| Crystal | Space group | Method | Remark | ΔE$_{mix}$ vs. P$\bar{3}$m1 TiSe$_{2}$ and P$\bar{3}$m1 TiS$_{2}$ [meV/atom] |
|---|---|---|---|---|
| Ti$_{3}$Se$_{5}$S | P31m | MACE-MPA-0 (machine-learned potential) | doubtful: it includes the strain energy of another functional's geometry | -9.788 |